Computed values

Formula, Space group, Case, Theory, Change in total cell magnetization due to one vacancy [μB]
NbSbO5, P21/c, neutral O vacancy, DFT (r2SCAN), 0.00